Simulation summary

| Compound | Symmetry | System | Functional | Result |
|---|---|---|---|---|
| monoclinic LaLuO8Ta2 | C2 | -1% biaxial strain in the (001) plane | DFT (PBE) | a-axis length 7.032 angstrom; b 11.10 angstrom; cell length c 5.121 angstrom; mass per unit volume 8.641 g/cm3; average nearest-neighbor distance 1.984 angstrom; shortest O nearest-neighbour distance 1.871 angstrom |
| monoclinic GeNiPtSi | Pm | - | DFT (PBE) | a-axis length 5.477 angstrom; b 3.554 angstrom; cell length c 5.998 angstrom; mass per unit volume 10.08 g/cm3; average nearest-neighbor distance 2.385 angstrom; angle β between the conventional lattice vectors a and c 90.25 degrees |
| orthorhombic Cr2N4TiZr | Pmm2 | - | DFT (PBEsol) | a-axis length 3.049 angstrom; b 4.272 angstrom; cell length c 5.870 angstrom; mass per unit volume 6.495 g/cm3; average nearest-neighbor distance 2.067 angstrom; shortest N nearest-neighbour distance 2.027 angstrom |
| triclinic Ge3N4O2Si | P1 | - | DFT (PBE) | a-axis length 5.104 angstrom; b 5.475 angstrom; cell length c 5.481 angstrom; mass per unit volume 4.049 g/cm3; average nearest-neighbor distance 1.746 angstrom; shortest Si nearest-neighbour distance 1.641 angstrom |
| orthorhombic Al4Cu2NiPt | Pmmm | +2% biaxial strain in the (001) plane | DFT (PBEsol) | a-axis length 3.073 angstrom; b 5.957 angstrom; cell length c 5.745 angstrom; mass per unit volume 7.718 g/cm3; average nearest-neighbor distance 2.559 angstrom; shortest Al nearest-neighbour distance 2.541 angstrom |
| cubic BaO6SnTi2 | Fm-3m | - | DFT (PBEsol) | a-axis length 7.873 angstrom; mass per unit volume 6.095 g/cm3; average nearest-neighbor distance 2.131 angstrom |
| orthorhombic KLaO6Zr2 | Pmma | +0.75% biaxial strain in the (001) plane | DFT (PBE) | a-axis length 5.884 angstrom; b 8.399 angstrom; cell length c 5.809 angstrom; mass per unit volume 5.280 g/cm3; average nearest-neighbor distance 2.194 angstrom; shortest O nearest-neighbour distance 2.066 angstrom |
| hexagonal Nb3Se6V | P6_322 | - | DFT (PBEsol) | a-axis length 5.965 angstrom; cell length c 12.57 angstrom; mass per unit volume 6.889 g/cm3; average nearest-neighbor distance 2.525 angstrom |